Computed values

When an ordered monolayer of the carboxylic acid C7HF5O2 (R-COOH → RCOO* + ½ H2, R = pentafluorophenyl) on clean Ni(111) (Γ = 3.85 molecules nm⁻², 2/cell) is calculated with r2SCAN+rVV10 on rev-vdW-DF2 geometries (remark: not checked against measurements), the reaction energy per molecule (from the uncoated surface and the gas, negative if favourable) is -1.76 eV and the work function of the uncoated surface is 5.01 eV.

When an ordered monolayer of the silanetriol C11H27NO3Si (O-H* + R-Si(OH)3 → O-Si(OH)2R* + H2O, R = 11-aminoundecyl) on 4H-polytype SiC(0001) with every topmost Si atom bearing one OH (Γ = 4.07 molecules nm⁻², 1/cell) is calculated with optB88-vdW on rev-vdW-DF2 geometries (remark: not checked against measurements; on the hexagonally stacked one of this polytype's two terraces; the silanes aren't cross-linked), the reaction energy per molecule (from the uncoated surface and the gas, negative if favourable) is -1.85 eV.

We ran BEEF-vdW on rev-vdW-DF2 geometries on an ordered monolayer of the sulfonic acid C4H10O3S (R-SO3H → RSO3* + H*, R = butyl, H* on a surface anion) on bare AlN(101̄0) surface (Γ = 4.32 molecules nm⁻², 2/cell) (remark: not checked against measurements) and found that its reaction energy per molecule (from the uncoated surface and the gas, negative if favourable) is -4.31 eV.

When an ordered monolayer of the phosphonic acid C18H39O3P (R-PO(OH)2 → RPO3H* + H*, R = octadecyl, H* on a surface anion) on bare tetragonal SrTiO3(001), TiO2-ended (Γ = 2.2 molecules nm⁻², 2/cell) is calculated with optB88-vdW on rev-vdW-DF2 geometries (remark: not checked against measurements), the reaction energy per molecule (from the uncoated surface and the gas, negative if favourable) is -4.99 eV.